## Y₃GeTe₂ (No. 71)
the Boltzmann equation for a metal (on r²SCAN's electron-phonon coupling, with PBEsol's spin-orbit correction) results
r2SCAN electron mean free path at 300 K, including any spin-orbit correction: 10.2 nm
phonon-limited electrical resistivity at 300 K (r2SCAN, including any spin-orbit correction): 24.87 μΩ-cm
electrical resistivity of a square nanowire 8 nm wide at 300 K (r2SCAN, with any SOC correction): 37.3 μΩ-cm
Drude momentum relaxation time of electrons at 300 K in r2SCAN, with any spin-orbit coupling correction included: 14.6 fs
resistivity anisotropy ρ_max/ρ_min (r2SCAN, with any spin-orbit correction): 1.23
lowest principal value of ρe-ph at 300 K from r2SCAN with any correction for spin-orbit interaction: 22.36 μΩ-cm

## V₃Mo₂Ru (No. 65)
phonons alone in r²SCAN, at 300 K results
r2SCAN electron mean free path at 300 K, including any spin-orbit correction: 10.6 nm
phonon-limited electrical resistivity at 300 K (r2SCAN, including any spin-orbit correction): 9.91 μΩ-cm